Simulation summary

1. Sc2SnO5 [Cmc21]: HSE06 hybrid DFT volume 12 Å³ per atom
2. CaN2Cl2 [C2/m], +1.6% biaxial strain in the (001) plane: HSE06+D3 volume 27 Å³ per atom
3. F [R-3m], at 6 GPa: HSE06+D3 volume 11 Å³ per atom
4. LaPtBr [P-3m1]: vdW-DF3-opt1 volume 29 Å³ per atom
5. Cd2SnS2Se [P3m1]: optPBE-vdW volume 23 Å³ per atom
6. Cu2ZnGeS2Se2 [Fmm2]: HSE06 hybrid DFT volume 20 Å³ per atom
7. Bi2AsSeS [C2/m]: PBEsol0 volume 26 Å³ per atom
8. Li3SbSe4 [I-42m]: DFT (PBEsol) volume 25 Å³ per atom
9. W3VCN [Imm2]: DFT (PBEsol) volume 12 Å³ per atom
10. Rb2NaIrF6 [Fm-3m]: r2SCAN meta-GGA volume 15 Å³ per atom
11. TiRh7 [Fm-3m]: r2SCAN+SOC volume 14 Å³ per atom
12. MgZn7O8 [P3m1], -1.5% biaxial strain in the (0001) plane: r2SCAN meta-GGA volume 12 Å³ per atom